DFT results

copper [Fm-3m, no. 225], solute In on the (111) surface, unreconstructed, with the A step (close-packed, with a square microfacet), on the vicinal (557) surface with terraces 12.4 Å wide, one In per 7.6 Å of step; RPBE on rescaled PBEsol geometries (remark: not checked against measurements; sensitive to the k-mesh); step binding energy (most stable step site vs. most stable terrace site, positive if the step is favored): 0.10 eV; shift in step-edge energy per unit length for terrace-to-step transfer of indium: -13 meV/Å; base-10 logarithm of the occupation of the most favourable step site relative to the most favourable terrace site (dilute Boltzmann approximation, 25 °C): 1.8; base-10 logarithm of the occupation of the most favourable step site relative to the most favourable terrace site (dilute Boltzmann approximation, 200 °C): 1.1; base-10 logarithm of the occupation of the most favourable step site relative to the most favourable terrace site (dilute Boltzmann approximation, 400 °C): 0.8